1. CoNi$_2$Te$_2$ [Ibam, orthorhombic], (010) surface, 15.5 Å thick film: r²SCAN+rVV10 work function 4.42 eV
2. Nb$_2$Mn$_3$Al [P6$_3$/mmc, hexagonal], (10$\bar{1}$0) surface, 4.2 Å thick film: PBEsol work function 4.03 eV
3. CuGe [P6$_3$/mmc, hexagonal], (10$\bar{1}$0) surface, 13.1 Å thick film: LDA work function 4.63 eV
4. MgRuGa [Amm2, orthorhombic], (100) surface, 10.5 Å thick film: mBEEF work function 4.36 eV
5. TiIn$_3$ [I4/mmm, tetragonal], (100) surface, 8.3 Å thick film: HISS work function 4.36 eV
6. SrMgAgAl$_2$ [Imm2, orthorhombic], (010) surface, 4.5 Å thick film: PBEsol work function 3.11 eV
7. AuCu$_2$Zn [I$\bar{4}$m2, tetragonal], (100) surface, 3.8 Å thick film: PBEsol work function 4.71 eV
8. Mo$_2$AsS$_2$ [P2$_1$/m, monoclinic], (010) surface, 7.9 Å thick film: PBEsol work function 4.60 eV
9. Cu$_2$Sb$_3$ [R$\bar{3}$c, rhombohedral], (10$\bar{1}$1) surface, 14.0 Å thick film: r²SCAN work function 4.53 eV
10. AlB2-type YSi$_2$, (10$\bar{1}$1) surface, 7.8 Å thick film: MS-PBEl work function 3.92 eV [expt.: YSi2 (phase not stated): work function = 3 eV]
11. Au$_5$Ag$_2$In$_3$ [C2/c, monoclinic], (001) surface, 10.3 Å thick film: r²SCAN work function 4.50 eV
12. Mn$_3$Ni [P6$_3$/mmc, hexagonal], (10$\bar{1}$0) surface, 12.8 Å thick film: PBEsol work function 4.90 eV
13. YPtGa4 [Cmcm], (110) surface, 4.1 Å film: GAM work function 3.80 eV
14. CrAl$_4$ [I4/m, tetragonal], (101) surface, 12.1 Å thick film: PBEsol work function 4.26 eV
15. Sc$_5$Ag$_4$In [P4/mmm, tetragonal], (110) surface, 7.2 Å thick film: HSE06 work function 3.63 eV
16. Ca2Rh6B [Fm-3m], (111) surface, 9.3 Å film: r²SCAN work function 3.90 eV
17. SrAu$_2$ZnGa [I$\bar{4}$m2, tetragonal], (100) surface, 12.9 Å thick film: TASK work function 3.16 eV
18. LaScNiS3 [P21/m], (010) surface, 9.3 Å film: PBEsol work function 4.19 eV
19. SrAgZn$_2$In [Imm2, orthorhombic], (100) surface, 4.3 Å thick film: r²SCAN work function 3.42 eV
20. Rh$_4$Ni$_3$Ge [I4/mmm, tetragonal], (100) surface, 3.8 Å thick film: PBEsol+SOC work function 5.03 eV
21. TlInSe [C2/m], (100) surface, 21.6 Å film: HSE06 work function 3.32 eV
22. TaW$_2$Mo$_4$ [Cm, monoclinic], (010) surface, 4.7 Å thick film: r²SCAN work function 3.85 eV
23. PtNiAgAl3 [P3m1], (11-20) surface, 5.8 Å film: EV93 work function 3.89 eV
24. Sc3Te4 [C2/m], (001) surface, 18.8 Å film: r²SCAN work function 4.61 eV
25. BaSr$_2$Ca$_4$ [P3m1, trigonal], (11$\bar{2}$0) surface, 6.0 Å thick film: r²SCAN work function 2.61 eV
26. Mg$_2$Rh$_2$Zn [P4/mbm, tetragonal], (100) surface, 12.9 Å thick film: PBEsol work function 3.92 eV
27. Cr$_2$Al [P$\bar{3}$m1, trigonal], (10$\bar{1}$0) surface, 3.5 Å thick film: r²SCAN work function 3.87 eV
28. Ba2Pt6SiAs [R-3m], (11-20) surface, 13.4 Å film: rev-vdW-DF2 work function 4.46 eV
29. Hf$_2$CuGe [P2$_1$/m, monoclinic], (010) surface, 3.7 Å thick film: r²SCAN work function 3.60 eV
30. Ti$_5$V$_3$C$_2$N$_2$ [Cm, monoclinic], (010) surface, 3.4 Å thick film: LDA work function 3.17 eV
31. TiPtGe$_2$ [Pmc2$_1$, orthorhombic], (010) surface, 12.9 Å thick film: r²SCAN work function 4.83 eV
32. LuNiAl$_2$ [Cmcm, orthorhombic], (110) surface, 11.1 Å thick film: r²SCAN work function 4.59 eV